orthorhombic Ni16Ge15Te (Amm2, No. 38) / DFT-r2SCAN / net magnetic moment: 0.0 μB/atom
cubic KSiTe (Fm-3, No. 202) / r2SCAN+rVV10 / density: 3.22 g/cm³ / energy above competing phases: 92 meV/atom / cohesive energy: 3.41 eV/atom
triclinic AuGa6Br6Cl5 (P1, No. 1) / rev-vdW-DF2 / formation energy: -0.8 eV/atom
perovskite YTiO3 (Pnma, No. 62) / DFT-HSE06 / theoretical least direct gap: 2.15 eV; vs observed: band gap = 1.0 eV (orthorhombic perovskite, Mott gap)
Al7O9N (C2/m) / DFT-HSE06 / theoretical least direct gap: 6.26 eV
orthorhombic CaAcCu4 (Immm, No. 71) / DFT-r2SCAN / formation energy: -0.1 eV/atom
IrPO4 (Cmcm) / r2SCAN+rVV10 / volume: 11 Å³/atom
alpha-NaFeO2-type SrHfN2 / r2SCAN+rVV10 / net magnetic moment: 0.0 μB/atom
ZnBeTe2 (P-4m2), (112) surface / r2SCAN+rVV10 / ionization energy: 5.5 eV
rhombohedral HoScReOs3 (10-11) (R3m, No. 160) / DFT-r2SCAN / surface energy: 2.4 J/m2
Sr5GeTe3 (Cmcm), (130) surface / r2SCAN+rVV10 / surface energy: 0.5 J/m2
rhombohedral NaSr2Nb4Zn12 (R3m, No. 160) / r2SCAN+rVV10 / bulk modulus: 54 GPa